First-principles data

At the DFT-HSE06 level, AgLaSn (space group #129) shows a calculated E_gap of 0.00 eV.
At the WC level, PbSiO4 (space group P-421m) (on the lattice of SnSiO4) shows a calculated E_gap of 0.93 eV.
According to optB88-vdW, LiCuS (space group #63) has a calculated E_gap of 0.67 eV. In the lab, LiCuS (phase not stated) shows an optical gap of 2.0 eV (indirect transition assumed, sputtered film, optical transmission and reflection).
At the DFT-HSE06 level, LuZnAl (space group #74) shows a calculated E_gap of 0.00 eV.